First-principles data

We ran MACE-MPA-0 (machine-learned potential) on ScMn₂ (Fd3̄m) and found that its enthalpy of formation is -0.19 eV atom⁻¹.
When Sc₂Zn₂SiGe (P6̄m2) (at the lattice parameters of Eu₂Zn₂SiGe) is calculated with DFT-PBEsol, the mean nearest-neighbour distance is 2.678 Å and the mean Sc-site bond distance (CN = 12) is 3.180 Å.
When Mg₃PN₃ (P6₃/mmc) (at the lattice parameters of Mg₃BN₃) is calculated with DFT-PBEsol, the compression modulus is 122 GPa.
We ran DFT-PBEsol on Sr₂Ca₃Pt₂ (C2/m) and found that its density of states within about 0.2 eV of the Fermi energy is 0.398 states/eV per atom, its shear modulus (VRH average) is 16.29 GPa, its isotropic Young's modulus in the Voigt–Reuss–Hill (VRH) scheme is 41.76 GPa, its Poisson's ratio (Voigt–Reuss–Hill average) is 0.281, its longitudinal wave velocity of the polycrystalline aggregate is 3.143 km/s and its transverse acoustic velocity v_T in polycrystalline form is 1.734 km/s.
We ran r2SCAN+SOC on Y₃CuSe₆ (P1̄) and found that its computed energy gap is 0.00 eV.
We ran EAM (force field) on Co₂Pd₃Ni (C2/m) and found that its shear modulus (VRH average) is 58.57 GPa, its isotropic Young's modulus in the Voigt–Reuss–Hill (VRH) scheme is 158.5 GPa, its Poisson's ratio (Voigt–Reuss–Hill average) is 0.353, its longitudinal wave velocity of the polycrystalline aggregate is 4.974 km/s, its transverse acoustic velocity v_T in polycrystalline form is 2.370 km/s and its Debye temperature from elastic constants is 336.2 K.
When GeAsSe (Pnna) is calculated with HSE06+D3(BJ), the computed min. direct gap is 2.479 eV.
We ran SevenNet-0 (machine-learned potential) on BaZrNi₂Sb₂ (R3m) (remark: without LO-TO splitting) and found that its maximum zone-center phonon frequency (no LO-TO splitting) is 236 cm^-1.
We ran MACE-MPA-0+D3(BJ) (machine-learned potential) on CdAl₂SnO₆ (P3̄m1) and found that its second-order elastic constant C44 is 65.50 GPa and its Poisson's ratio (Voigt–Reuss–Hill average) is 0.315.
When NpGa₃ (P4/mmm) is calculated with optB86b-vdW (remark: not the ground state), the magnetic moment is 0.00 μB per atom.
When Hf₃PtSe₈ (P1) (biaxial ε_∥ = -3%, (001) plane) is calculated with r2SCAN+D3(BJ), the total energy per atom referenced to zero strain is 12.85 meV per atom and the mean in-plane stress (negative in compression) is -2.872 GPa.
We ran GW (G₀W₀@PBEsol) on PtCu (Pm3̄m) and found that its computed energy gap is 0.00 eV.
We ran DFT-HSE06 on NiCo6Ge (P-6m2) (-0.75% biaxial strain in the (0001) plane) and found that its computed energy gap is 0.00 eV.
When MoMnAs (F4̄3m) is calculated with DFT-HSE06 (remark: doubtful: so small a gap may close between the k-points), the computed energy gap is 0.05 eV.
We ran PBEsol+DMFT on SnNbMoS₆ (P3m1) and found that its largest persistent d-electron local moment in the paramagnet is 0.252 μB, its max. d-shell μ_inst is 1.853 μB and its quasiparticle mass renormalisation is 1.164.
When YCoZn₄ (F4̄3m) (pressure: 7.5 GPa) is calculated with rSCAN, the hole effective mass m_h* harmonically averaged over directions is 0.211 m_e.